Calculated properties

PET-OMat-S+D3(BJ) (machine-learned potential) predicts that Ta2Mo2O11 (R-3m, no. 166) has a volume of 15.7 A^3/atom.